DFT results

We ran rev-vdW-DF2 on SiH$_3$SiHSiH$_3$ on PF$_3$-covered, Si-terminated Mo$_3$Si(110) (PF$_3$ coverage 3.7 nm⁻²) (1.35 nm² surface supercell) (remark: this method missed its lab check on clean surfaces; the layer rearranges into a higher form than its reference, and a lower one may exist) and found that its formation energy referenced to gas-phase SiH$_4$ and H$_2$ is -1.19 eV.

We ran HISS on interstitial Si near the interface of SiO2 on Si(001) (model 3) (2.3 Å into the amorphous SiO2 from interface 1, bonded to 2 O + 2 Si at charge +2, bonded to 3 Si at charge -2, Fermi level at the VBM of Si, against Si) (remark: one site in one model; includes a wider rearrangement of the stack; the defect moves or rebonds away from this site; its depth differs with its charge; not checked against measurements) and found that its defect formation energy E$_f$ for q = +2 is 1.41 eV and its defect formation energy E$_f$ for q = +1 is 1.70 eV.

We ran optB88-vdW//rev-vdW-DF2 on Me-amd adsorbed on Ru(10-15) precovered with 17.7 Si per nm² (1.69 nm² cell, Me-amd: N,N'-dimethylacetamidinate) (remark: the same calculation in rev-vdW-DF2 missed its lab check on clean surfaces; the surface itself rearranges; the layer rearranges into a lower form than its reference; the layer is metastable) and found that its formation energy relative to CH$_4$(g), NH$_3$(g) and H$_2$(g) is 2.48 eV.

We ran HISS on an interstitial H atom close to the interface between SiO$_2$ and 4H-SiC(1$\bar{1}$00) (on the amorphous SiO$_2$ side of interface 1 at 1.7 Å, 1 O neighbours in the +1 state and 1 O in the -1 state, Fermi level at the valence-band maximum of 4H-SiC, isolated H$_2$ molecules as reservoir) (remark: one site in one model; not checked against measurements) and found that its defect formation energy E$_f$ for q = +1 is -1.30 eV.

We ran r²SCAN on interstitial Cl in amorphous In-Zn oxide (In:Zn = 1:1) (at a site where it rests at charge -1 as a chloride ion, with Cl bonded to Zn at 2.36 Å, Zn at 2.51 Å, Zn at 2.69 Å, Fermi level at the conduction band minimum, against ½Cl2) (remark: a learned potential made the glass; not checked against measurements; one site in one model) and found that its E^f (q = -1) is -0.72 eV.

When H(ads) on Rh(211) precovered with C5H5 at 1.7 groups/nm² (1.78 nm² surface supercell) is calculated with r2SCAN+rVV10//rev-vdW-DF2 (remark: the same calculation in rev-vdW-DF2 missed its lab check on clean surfaces; the search may have missed a lower arrangement of the layer; the slab's lower magnetic state isn't used), the E$_{form}$ (ref. H$_2$(g)) is -0.71 eV.

We ran HISS on interstitial Si near the interface of Si4O5N2 on Si(001) (4.4 Å into the amorphous Si4O5N2 from interface 1, bonded to 1 N + 1 O at charge +2, bonded to 1 H + 1 N + 1 O + 1 Si at charge 0, Fermi level at the VBM of Si, against Si) (remark: one site in one model; the defect moves or rebonds away from this site; not checked against measurements) and found that its defect formation energy E$_f$ for q = 0 is 1.32 eV.

When N* on Ir(111) in the presence of 2.5 adsorbed Me-amd per nm² (1.61 nm² cell, Me-amd: N,N'-dimethylacetamidinate) is calculated with r2SCAN+rVV10//rev-vdW-DF2 (remark: the same calculation in rev-vdW-DF2 missed its lab check on clean surfaces), the formation energy referenced to gas-phase NH$_3$ and H$_2$ is 0.54 eV.

When an N vacancy near the interface of Si3N4 on the polar faces of GaN (1.8 Å into the amorphous Si3N4 from interface 2, the N face, (000-1), of GaN against Si3N4, at a site bonded to 3 Si, Fermi level at the VBM of GaN, against N2 molecules) is calculated with HSE06 (remark: one site in one model; not checked against measurements), the defect formation energy E$_f$ for q = +3 is -2.03 eV, the defect formation energy E$_f$ for q = +2 is -0.99 eV, the defect formation energy E$_f$ for q = +1 is 0.64 eV, the defect formation energy E$_f$ for q = 0 is 3.69 eV and the defect formation energy E$_f$ for q = -1 is 5.40 eV.

We ran HISS on HfO$_2$/GaN(0001) interface with a nearby nitrogen vacancy (1.5 Å into the GaN from interface 1, the Ga face, (0001), of GaN against HfO2, at a site bonded to 4 Ga, Fermi level at the VBM of GaN, against N2 molecules) (remark: one site in one model; not converged with the cell's size; not checked against measurements) and found that its defect formation energy E$_f$ for q = -2 is 11.92 eV and its defect formation energy E$_f$ for q = -3 is 16.30 eV.

When SiCH3 adsorbed on Co/Si-terminated CoSi(100) precovered with 6.8 N per nm² (1.17 nm² cell) is calculated with r2SCAN+rVV10//rev-vdW-DF2 (remark: the same calculation in rev-vdW-DF2 missed its lab check on clean surfaces; the surface itself rearranges; the layer rearranges into a lower form than its reference; may include a further rebuilding of the surface; the slab's lower magnetic state isn't used), the formation energy relative to CH$_4$(g), SiH$_4$(g) and H$_2$(g) is -0.54 eV and the shift in adsorption energy vs. the clean surface (positive if weaker) is -0.12 eV.

When the SiHI adsorbate on the Si termination of HfSi(210) (axis convention b < c < a) is calculated with RPBE//rev-vdW-DF2 (remark: the same calculation in rev-vdW-DF2 missed its lab check), the formation energy relative to SiH$_4$(g), HI(g) and H$_2$(g) is -1.18 eV.

We ran r2SCAN+rVV10//rev-vdW-DF2 on CH$_3$O* on C$_6$H$_6$-precovered Mo(321), 1.2 C$_6$H$_6$ nm⁻² (1.67 nm² surface supercell) (remark: the same calculation in rev-vdW-DF2 missed its lab check on clean surfaces) and found that its formation energy relative to CH$_4$(g), H$_2$O(g) and H$_2$(g) is -0.88 eV.

When W on Hf's site near the interface of amorphous HfO2 on monolayer WS2 (2.2 Å into the amorphous HfO2 from interface 1, at a site bonded to 7 O, Fermi level at the VBM of monolayer WS2, against bcc W and hcp Hf) is calculated with HISS (remark: one site in one model; not converged with the cell's size; its depth differs with its charge; a hybrid's energy for a metal is a doubtful reference; not checked against measurements), the defect formation energy E$_f$ for q = +2 is 2.06 eV and the defect formation energy E$_f$ for q = +1 is 3.73 eV.

When Al(N(CH3)2)(acac) adsorbed on Al/Cu-terminated θ-CuAl2(101) (acac: acetylacetonate) is calculated with r2SCAN+rVV10//rev-vdW-DF2 (remark: the same calculation in rev-vdW-DF2 missed its lab check), the ΔE$_{form}$, energy zero set by solid Al and CH$_4$, H$_2$O, NH$_3$ and H$_2$ gases is 4.10 eV.

We ran r2SCAN+rVV10//rev-vdW-DF2 on AlH(CH$_2$CHCH$_2$) on Al-terminated NiAl(100) (remark: the same calculation in rev-vdW-DF2 missed its lab check; some starts fell apart, so it may be short-lived) and found that its formation energy referenced to solid Al and gas-phase CH$_4$ and H$_2$ is 1.54 eV.

We ran RPBE//rev-vdW-DF2 on CHCCHCC adsorbed on Al/Ru-terminated RuAl(110) (remark: the same calculation in rev-vdW-DF2 missed its lab check) and found that its formation energy referenced to gas-phase CH$_4$ and H$_2$ is 7.50 eV.

We ran RPBE//rev-vdW-DF2 on SiH$_3$SiH$_2$ adsorbed on Ni/Si-terminated NiSi(111) precovered with 0.6 iPr-dad per nm² (1.54 nm² cell, iPr-dad: 1,4-diisopropyl-1,4-diazabutadiene) (remark: the same calculation in rev-vdW-DF2 missed its lab check on clean surfaces) and found that its formation energy referenced to gas-phase SiH$_4$ and H$_2$ is -0.34 eV.

We ran HISS on a C vacancy near the Al$_2$O$_3$/4H-SiC(0001) interface (1.4 Å into the 4H-SiC from interface 1, the Si face, (0001), of 4H-SiC against Al2O3, at a site bonded to 4 Si, Fermi level at the VBM of 4H-SiC, against graphite) (remark: one site in one model; the defect moves or rebonds away from this site; not checked against measurements) and found that its defect formation energy E$_f$ for q = +2 is 0.07 eV and its defect formation energy E$_f$ for q = +1 is 2.56 eV.

We ran r²SCAN on indium on the aluminum site near the interface of a-Al$_2$O$_3$ on a-InGa$_3$Zn$_2$O$_8$ (4.8 Å into the amorphous Al2O3 from interface 2, at a site bonded to 5 O, Fermi level at the VBM of amorphous InGa3Zn2O8, against tetragonal In and fcc Al) (remark: one site in one model; not checked against measurements) and found that its defect formation energy E$_f$ for q = 0 is 3.58 eV.

When SiH$_3$ adsorbed on Ni-terminated δ-Ni$_2$Si(100) (axes b < a < c) precovered with 2.9 PF$_3$ per nm² (1.05 nm² surface supercell) is calculated with optB88-vdW//rev-vdW-DF2 (remark: the same calculation in rev-vdW-DF2 missed its lab check on clean surfaces; the layer rearranges into a higher form than its reference, and a lower one may exist), the formation energy referenced to gas-phase SiH$_4$ and H$_2$ is -1.43 eV and the shift in adsorption energy vs. the clean surface (positive if weaker) is 0.20 eV.

We ran RPBE//rev-vdW-DF2 on Zr(CH3C(CH2)CH3)Cl3 adsorbed on Al-terminated D023-ZrAl3(110) (remark: the same calculation in rev-vdW-DF2 missed its lab check) and found that its ΔE$_f$ [Zr(s), CH$_4$(g), HCl(g), H$_2$(g) reference] is -1.34 eV.

When interstitial H near the interface of amorphous Al2O3 on SnO(001) (0.0 Å into the SnO from interface 1, bonded to 1 O at charge +1, bonded to 1 Sn at charge -1, Fermi level at the VBM of SnO, against H2 molecules) is calculated with HISS (remark: one site in one model; not checked against measurements), the defect formation energy E$_f$ for q = -1 is 1.20 eV.

We ran HSE06 on lanthanum on the silicon site near the interface of a-La$_2$O$_3$ on a-SiO$_2$ (3.0 Å into the amorphous SiO2 from interface 1, at a site bonded to 4 O, Fermi level at the VBM of amorphous La2O3, against double hcp La and Si) (remark: one site in one model; includes a wider rearrangement of the stack; not converged with the cell's size; a hybrid's energy for a metal is a doubtful reference; not checked against measurements) and found that its defect formation energy E$_f$ for q = -1 is 1.24 eV.

We ran HISS on V_Ga near the interface of an Al$_2$O$_3$ layer on the As-terminated In$_{0.5}$Ga$_{0.5}$As(001) surface (5.4 Å into the In0.5Ga0.5As from interface 2, the lower As-terminated (001) face of In0.5Ga0.5As against Al2O3, at a site bonded to 4 As, Fermi level at the VBM of In0.5Ga0.5As, against α-Ga) (remark: one site in one model; the defect moves or rebonds away from this site; not converged with the cell's size; a hybrid's energy for a metal is a doubtful reference; not checked against measurements) and found that its defect formation energy E$_f$ for q = +1 is 2.61 eV.

We ran HISS on interstitial H in the Si$_2$N$_2$O/Si(001) interface region (2.7 Å into the Si from interface 1, bonded to 1 N at charge +1, bonded to 1 Si at charge -1, Fermi level at the VBM of Si, against H2 molecules) (remark: one site in one model; its depth differs with its charge; not checked against measurements) and found that its defect formation energy E$_f$ for q = +1 is -0.04 eV.

We ran HSE06 on In on Si's site near the interface of amorphous SiO2 on amorphous InGaZnO4 (2.1 Å into the amorphous SiO2 from interface 1, at a site bonded to 4 O, Fermi level at the VBM of amorphous InGaZnO4, against tetragonal In and Si) (remark: one site in one model; includes a wider rearrangement of the stack; a hybrid's energy for a metal is a doubtful reference; not checked against measurements) and found that its defect formation energy E$_f$ for q = -1 is 8.75 eV.

We ran HSE06 on a Ga vacancy near the interface of SiO2 on GaN(1-100) (1.5 Å into the GaN from interface 2, at a site bonded to 4 N, Fermi level at the VBM of GaN, against α-Ga) (remark: one site in one model; not converged with the cell's size; a hybrid's energy for a metal is a doubtful reference; not checked against measurements) and found that its defect formation energy E$_f$ for q = -3 is 13.31 eV.

We ran optB88-vdW//rev-vdW-DF2 on adsorbed CH$_3$CH(CH$_3$)NCHCNC(CH$_3$)CH$_3$ on Co/Si-terminated CoSi$_2$(110) (remark: the same calculation in rev-vdW-DF2 missed its lab check) and found that its formation energy relative to CH$_4$(g), NH$_3$(g) and H$_2$(g) is 6.19 eV.

When adsorbed atomic H on Al/Rh-terminated, (110)-oriented RhAl predosed with Cl to a coverage of 5.9 × 10¹⁴ atoms/cm² (1.01 nm² surface supercell) is calculated with RPBE//rev-vdW-DF2 (remark: the same calculation in rev-vdW-DF2 missed its lab check on clean surfaces), the E$_{form}$ (ref. H$_2$(g)) is -0.17 eV and the shift in adsorption energy vs. the clean surface (positive if weaker) is 0.19 eV.

When interstitial O near the interface of amorphous HfO2 on amorphous In3GaZn2O8 (5.8 Å into the amorphous In3GaZn2O8 from interface 2, bonded to 1 O at charge +2, bonded to 1 Ga + 2 In + 1 Zn at charge -2, Fermi level at the VBM of amorphous In3GaZn2O8, against O2 molecules) is calculated with r²SCAN (remark: one site in one model; the defect moves or rebonds away from this site; its depth differs with its charge; not checked against measurements), the defect formation energy E$_f$ for q = -1 is 1.87 eV.

We ran DD-PBE0 on oxygen interstitial (O_i) in a-In-Ga-Zn-O with In:Ga:Zn = 1:2:1 (averaged over sites, E$_F$ = CBM, ½O$_2$ reference) (remark: a learned potential made the glass; not checked against measurements, and a related check on crystals missed) and found that its E^f (q = -2) is -2.32 eV.